single Au adatom on bare CoSi2(111), ending in a Si-Co-Si trilayer; r²SCAN+rVV10; shortest interatomic distance to Co at the top of the lowest hopping barrier 2.43 Å; zTS − z_top(clean) for the lowest-barrier hop 1.61 Å; QTAIM (Bader) charge at the saddle point of the lowest-barrier hop -0.27 e; Hirshfeld spin moment (absolute value) of the diffusing adatom at the top of the lowest hopping barrier 0.00 μB